Formula	System	Theory	Remark	Isotropic hyperfine interaction with the oxygen-17 nucleus [MHz]	Anisotropic ¹⁷O hyperfine coupling constant b (A∥ = a + 2b) [MHz]	Nuclear quadrupole coupling constant of ¹⁷O [MHz]	net unpaired spin inside the atomic Voronoi polyhedron [electrons]
monoclinic O2Zr	vanadium-for-Zr substitution, charge +2, spin 1/2, about C1 symmetry, nucleus: O with 4 Zr at 2.15 to 2.30 Å, 2.54 Å from the atom with the most spin	PBEsol on HSE06 geometries	a lower, rearranged state exists	-3.91	-4.65	-0.74	0.027
corundum (Al2O3)	Tc-for-Al substitution (TcAl), charge +3, spin 1/2, about C1 symmetry, nucleus: O with 1 Tc at 1.84 Å and 3 Al at 1.93 to 2.16 Å, 1.84 Å from the atom with the most spin	DD-PBE0 on HSE06 geometries	-	-4.30	-15.7	-3.01	0.063